Calculated properties

compound & space group & functional & bulk modulus B$_{0}$ [GPa] \\
\hline
W2TiB2 & P4/mbm & GGA-PBEsol & 308 \\
MgPb3Sn2Se6 & P3m1 & PET-OMAD-S (machine-learned potential) & 51 \\
AgLaYAl & F-43m & MACE-MPA-0 (machine-learned potential) & 54 \\
MgCdAl$_{4}$O$_{8}$ & F-43m & vdW-DF2 & 152 \\
Zr$_{4}$GaZnC$_{2}$ & P-6m2 & PET-OMAD-S (machine-learned potential) & 113 \\
Hf$_{3}$Mn$_{2}$Pd & P4/mmm & SevenNet-0 (machine-learned potential) & 158 \\
Y$_{4}$Rh$_{3}$Pd & P4/mmm & GGA-PBEsol & 115 \\
MgCd$_{2}$ZnS$_{4}$ & Pm & GGA-PBEsol & 63 \\